Computed values

formula & symmetry & functional & formation enthalpy [eV atom⁻¹] \\
\hline
intermetallic BaPtZnIn$_2$ & P4/nmm, #129 & DFT (r2SCAN) & -0.61 \\
TmAgSe2 & P212121 & DFT (r2SCAN) & -1.41 \\
intermetallic PdPtZnIn & F$\bar{4}$3m, #216 & DFT (r2SCAN) & -0.55 \\
C$_{14}$H$_{11}$LiO$_4$ & P$\bar{1}$, #2 & r2SCAN+rVV10 & -0.38 \\
Sr2Pt3Ga5 & Ibam & DFT (r2SCAN) & -0.86 \\
intermetallic La$_3$Au$_4$Zn$_7$ & C2/m, #12 & DFT (r2SCAN) & -0.58 \\
rubidium gallium molybdenum oxide (RbGaMo$_2$O$_8$) & P$\bar{3}$m1, #164 & DFT (r2SCAN) & -2.17 \\
B1 Fe1 H2 O10 P2 Sr1 & C2/c, #15 & r2SCAN+U & -2.40 \\
O2 Sb1 U2 & I4/mmm, #139 & DFT (r2SCAN) & -2.53 \\
Sr3Au4Zn2In2 & P-3m1 & DFT (r2SCAN) & -0.58 \\
Cs4 Nb3 O17 Si4 & C2/m, #12 & DFT (r2SCAN) & -2.83 \\
barium cadmium titanium oxide (Ba$_3$CdTi$_2$O$_8$) & P$\bar{3}$m1, #164 & DFT (r2SCAN) & -3.01 \\
sodium lanthanum iodide (Na$_3$LaI$_6$) & C2, #5 & r2SCAN+rVV10 & -1.56 \\
LuCoGa5 & P4/mmm & DFT (r2SCAN) & -0.43 \\
ordered CaTe$_{0.5}$Se$_{0.25}$S$_{0.25}$ & P2/m, #10 & r2SCAN+rVV10 & -2.13 \\
intermetallic Mo$_2$CoNi & Pmm2, #25 & DFT (r2SCAN) & 0.08 \\